## fluorinated monoclinic HfO$_{2}$($\bar{1}$11) with 18.3 × 10¹⁴ F atoms/cm², one impact of a neutral 25 eV Kr atom, polar angle 0°, aim 0.1 Å from highest Hf, trajectory clearing F at 1.8 Å above the top by 0.54 Å and Hf at the top by 0.10 Å, T$_{slab}$ = 0 K
PBEsol on r2SCAN geometries results
remark: not checked against measurements; one trajectory, not a mean
energy of the relaxed post-impact slab and all outgoing species at rest, relative to the initial slab plus the isolated projectile: 1.21 eV

## clean Si(100)-p(2×2) asymmetric-dimer surface after addition of 10.2 Cl/nm², one impact of a neutral 25 eV Kr atom, polar angle 0°, aim 0.1 Å from highest Si, trajectory clearing Cl at 1.0 Å above the top by 1.85 Å and Si at the top by 0.10 Å, T$_{slab}$ = 0 K
r2SCAN+rVV10 on r2SCAN geometries results
remark: not checked against measurements; a longer run might end differently; one trajectory, not a mean
energy of the relaxed post-impact slab and all outgoing species at rest, relative to the initial slab plus the isolated projectile: 4.14 eV